Simulation summary

At the optB88-vdW level, Ti2HfSnS8 (C222) (remark: doubtful: it includes the strain energy of another functional's geometry) shows an energy relative to the composition-weighted average of TiSnS$_4$ and TiHfS$_4$ in their I-4m2 forms of 10.22 meV/atom.